Computed values

SiCl2N(CH3)2 adsorbed on Sc/Si-terminated ScSi(010) (axes c < a < b) by rev-vdW-DF2 (remark: some starts fell apart, so it may be short-lived) => longest Si–Cl bond in the adsorbed species 2.51 Å